YMoN$_{3}$ (space group Ama2, orthorhombic), -1.5% isotropic strain within the (010) plane by PBEsol => lowest zone-center optical phonon frequency (negative if imaginary) 86.48 cm^-1, one-third of the trace of the high-frequency dielectric tensor 8.594, long-wavelength refractive index n$_{∞}$ averaged over polarisation directions 2.932
InAsO$_{4}$ (space group I-4, tetragonal) by r2SCAN => lowest zone-center optical phonon frequency (negative if imaginary) 110.7 cm^-1
Ga$_{3}$BP$_{4}$ (space group P-4m2, tetragonal) by PET-MAD-S 1.6+D3(BJ) (machine-learned potential) => lowest zone-center optical phonon frequency (negative if imaginary) 96.63 cm^-1
RbH (space group R3m), on the lattice of CsH by r2SCAN => lowest zone-center optical phonon frequency (negative if imaginary) 31.94 cm^-1, one-third of the trace of the high-frequency dielectric tensor 2.525, long-wavelength refractive index n$_{∞}$ averaged over polarisation directions 1.589, n$_{e}$ − n$_{o}$ 0.013
B19 VPt, +1.5% axial strain in the [001] direction by r2SCAN => lowest zone-center optical phonon frequency (negative if imaginary) 84.37 cm^-1
cubic LaFeO$_{3}$ (space group Pm-3m, cubic) by HSE06 => lowest zone-center optical phonon frequency (negative if imaginary) -85.68 cm^-1
Fr$_{3}$Cs$_{3}$H$_{2}$Cl$_{4}$ (space group C2/m, monoclinic) by PBEsol => lowest zone-center optical phonon frequency (negative if imaginary) 26.18 cm^-1, one-third of the trace of the high-frequency dielectric tensor 2.775, long-wavelength refractive index n$_{∞}$ averaged over polarisation directions 1.666
MgSe (space group P42/mnm) by PET-OMat-S (machine-learned potential) => lowest zone-center optical phonon frequency (negative if imaginary) 27.59 cm^-1
Sr2PbSe3 (space group P-3m1) by PBEsol => lowest zone-center optical phonon frequency (negative if imaginary) 47.40 cm^-1, average lattice thermal conductivity at 300 K 1.940 W m⁻¹ K⁻¹, phonon thermal conductivity perpendicular to the c-axis at 300 K 1.976 W m⁻¹ K⁻¹, c-axis component of the lattice thermal conductivity tensor at 300 K 1.869 W m⁻¹ K⁻¹, orientation-averaged phonon thermal conductivity at 300 K for isotopically pure material 1.957 W m⁻¹ K⁻¹
Ru$_{3}$Al$_{5}$ (space group I4mm, tetragonal) by PET-OMAD-S (machine-learned potential) => lowest zone-center optical phonon frequency (negative if imaginary) 80.01 cm^-1
wurtzite MgTe (space group P63mc), -1% uniaxial strain along [11-20] by BLYP => lowest zone-center optical phonon frequency (negative if imaginary) 48.15 cm^-1
InAuNiSn (space group P3m1, trigonal) by HSE06 => lowest zone-center optical phonon frequency (negative if imaginary) 98.66 cm^-1